Simulation summary

Within ωB97M-V/SMD//B3LYP-D4 with no outer waters, aqueous [TiO(H2O)5]²⁺ (octahedral, singlet) is found to have an intrinsic atomic orbital charge on Ti of 1.46 e, a mean intrinsic atomic orbital charge per water ligand of 0.22 e, an intrinsic atomic orbital charge on the oxo ligand of -0.54 e and an intrinsic atomic orbital charge on the most positive H of 0.457 e.
Within optB88-vdW//rev-vdW-DF2, the reaction CH3N(CH)CH2* → CH3N(C)CH2* + H* on Ir(111) (remark: not checked against measurements) is found to have a reaction energy (each species adsorbed separately) of 0.13 eV.